DFT results

| Compound | Space group | Theory | Result |
|---|---|---|---|
| Sn3Pd4Ca2As | P-4m2 | r²SCAN | volume 21.8 Å³ per atom |
| Sr12RhPd6 | R-3 | r²SCAN | mean Bader basin volume (Sr) 25.5 Å³; mean Bader basin volume (Rh) 53.5 Å³; mean Bader basin volume (Pd) 52.1 Å³ |